Simulation summary

| Formula | Symmetry | Theory | Result |
|---|---|---|---|
| LaCe$_{2}$PbSn$_{6}$ | #65 | DFT-r2SCAN | zz component of the La electric-field-gradient tensor in its principal axis system 2.39 ×10²¹ V/m²; electric field gradient asymmetry η at the lanthanum nucleus 0.84; magnitude of the La quadrupole coupling constant 11.9 MHz; maximum lanthanum nuclear quadrupole resonance (NQR) frequency 2.35 MHz; zz component of the Pb electric-field-gradient tensor in its principal axis system 44.5 ×10²¹ V/m²; electric field gradient asymmetry η at the lead nucleus 0.01 |
| Nb3Ag | Cmmm | DFT-r2SCAN | bulk elastic modulus 156 GPa |
| Li$_{2}$Cu$_{2}$NpSe$_{4}$ | #12 | DFT-r2SCAN | m$_{h}$* along b 0.33 m_e; hole mass 2° off the a-axis 2.5 m_e; m$_{h}$ at 2° to the (001) plane normal 40 m_e |
| Y2RhZn3 | Cm | DFT-r2SCAN | DOS at E$_{F}$ 0.62 per eV per atom |
| Nb$_{3}$WMo | #12 | DFT-r2SCAN | formation energy per atom -0.08 eV per atom |
| La$_{8}$PtSe$_{4}$S$_{3}$ | #166 | r2SCAN+rVV10 | zz component of the S electric-field-gradient tensor in its principal axis system -1.09 ×10²¹ V/m²; electric field gradient asymmetry η at the sulfur nucleus 0.42; magnitude of the S quadrupole coupling constant 1.83 MHz; maximum sulfur nuclear quadrupole resonance (NQR) frequency 0.940 MHz |
| Y3Zn3Ga2 | Cmcm | DFT-r2SCAN | DOS at E$_{F}$ 0.41 per eV per atom |
| KTlPuCl$_{6}$ | #163 | r2SCAN+rVV10 | distance to the convex hull 39 meV atom⁻¹; E$_{coh}$ per atom 3.63 eV per atom; D$_{calc}$ 3.92 g/cc; SOC-corrected formation energy -1.969 eV per atom |
| Ni3Cu2 | R-3m | DFT-r2SCAN | mean atoms-in-molecules (AIM) charge on Ni -0.01 e; mean atoms-in-molecules (AIM) charge on Cu 0.01 e |
| ordered In$_{2.5}$Ga$_{0.5}$F$_{4}$ | #82 | r2SCAN shifted to the HSE06 gap | direct-transition absorption onset at α = 1 × 10⁴ cm⁻¹ 3.17 eV; calculated excess of the optical onset over the energy gap 0.06 eV; direct-transition absorption onset at α = 10 × 10⁴ cm⁻¹ 3.25 eV; 589 nm absorption coefficient due to k-conserving transitions 0.00 per μm; ideal PCE at 0.5 μm absorber thickness (direct transitions only) 2.9 % |
| C$_{5}$H$_{10}$Cl$_{4}$N$_{3}$O$_{2}$P$_{3}$ | #2 | DFT-HSE06 | calculated VBM–CBM gap 5.77 eV |
| Rb$_{2}$IrNb$_{3}$O$_{12}$ | #166 | DFT-r2SCAN | calculated VBM–CBM gap 0.00 eV |
| Ba$_{2}$Au$_{5}$Zn$_{5}$ | #38 | DFT-r2SCAN | calculated E$_{g}$ (with SOC) 0.00 eV |
| Ta$_{2}$NbAu$_{2}$ | #139 | DFT-r2SCAN | DOS at E$_{F}$ 0.63 per eV per atom |
| beta-mercury(II) chromate | - | r2SCAN + SOC | VB spin splitting 0.00 meV; valence-band spin-splitting coefficient α 0.00 eV Å; spin splitting of the conduction band 0.00 meV; conduction-band spin-splitting coefficient α 0.00 eV Å |
| Ca2CdNpO6 | R3 | DFT-r2SCAN | volume 14.2 Å³ per atom |